First-principles data

DFT-r2SCAN predicts that neutral V_As (4-fold site) in trigonal LaCuCdAs₂ (space group P3m1, no. 156) (45-atom cell, chemical potentials of the pure elements) (remark: doubtful) has an energy of formation of 2.75 eV.
PET-OMat-S (machine-learned potential) predicts that a neutral Ga-on-Sb antisite (next to 4 Ga) in GaAlAsSb (space group P3m1) (36-atom cell, from the pure elements) has an energy of formation of 0.94 eV.